EAM (force field) predicts that Ta11W in Cmmm has a softest optical mode frequency at q = 0 (negative if unstable) of 70.09 cm⁻¹. PET-MAD-S 1.6+D3(BJ) (machine-learned potential) gives C2H6O6 in P21/c, No. 14 (pressurized to 3 GPa) a softest optical mode frequency at q = 0 (negative if unstable) of 65.20 cm⁻¹.